First-principles data

interface between Al(001) and TiO2(101) (anatase structure); r2SCAN+rVV10; interfacial distance 2.05 Å